First-principles data

Q: What does LDA give for antifluorite Na2Se (Fm-3m) (-2% biaxial strain in the (110) plane)?
A: The E(ε) − E(0) is 3.467 meV atom⁻¹ and the average in-plane stress (tensile positive) is -1.171 GPa.

Task: estimate the PBEsol result for K2CuBr4 (#123).
Answer: lowest ω_opt(Γ) (< 0 if imaginary) 46.73 cm⁻¹

Q: What does LDA give for YZnPb (#216)?
A: The bulk modulus B is 64 GPa.

Task: estimate the GLLB-SC result for AlB3N4 (#8).
Answer: reciprocal of the direction-averaged inverse hole effective mass 1.283 m_e

Q: What does PET-MAD-S 1.6 (machine-learned potential) give for luzonite Ga3AlAs4?
A: The average volume per atom is 22.8 Å³ per atom.

Q: What does LDA give for Na3As-type trisodium antimonide?
A: The electron band mass is 0.07 m_e.

Q: What does PET-MAD-S 1.6 (machine-learned potential) give for B3N2P (I-4m2) (remark: without LO-TO splitting)?
A: The maximum zone-center phonon frequency (no LO-TO splitting) is 1051 cm⁻¹.

Q: What does PET-OMAD-S (machine-learned potential) give for Ca4Se3S (#221)?
A: The GH is 34.36 GPa, the Hill Young's modulus EH is 84.52 GPa, the ω_max(Γ) of the simulation cell is 206.7 cm⁻¹, the ΔH_mix relative to CaS (Fm-3m) and CaSe (Fm-3m) is 11.12 meV atom⁻¹, the VRH Poisson's ratio is 0.230 and the polycrystalline longitudinal elastic wave velocity vl is 5.191 km/s.